DFT results

When the band of the antisymmetric N-H stretch of weakly hydrogen-bonded NH2 bonded to Si (mixed with the symmetric N-H stretch of hydrogen-bonded NH2 bonded to Si; one mode per cell) on amorphous Si3N4 with 4.3 NH2 and 4.3 NH per nm² (1.2 nm² cell) is calculated with r²SCAN+rVV10 (remark: such values missed their lab check in r2SCAN+rVV10; one small patch, and a learned potential made the glass; rough for a hydrogen-bonded group), the anharmonic wavenumber estimated from a Morse potential is 3358 cm^-1. We ran r²SCAN+rVV10 on the band of the N-H stretch of weakly hydrogen-bonded NH bonded to three Al (one mode per cell) at the reacting site after the step N-H* + HfCl4 → N-HfCl3* + HCl on AlN(10-10) with 1 ML NH2 atop surface Al and 1 ML H atop surface N (one per site) (supercell cross-section 0.9 nm²) (remark: noisy force constants; the product may have lower forms; rough for a hydrogen-bonded group) and found that its anharmonic wavenumber estimated from a Morse potential is 3167 cm^-1.